compound & symmetry & case & experimental value & theory & result \\
\hline
hexagonal InS2Ta & P-6m2 & - & - & PW91 & mean density of states in a window of roughly ±0.2 eV centred on E_F 0.383 states/eV per atom; average electron speed at the Fermi level 4.826 10⁵ m/s \\
2H-CSi & - & +1.5% biaxial strain in (10-10), no Poisson relaxation & unstrained CSi (4H, P63mc): static permittivity = 9.76 & PBEsol & low-frequency dielectric constant 10.8 \\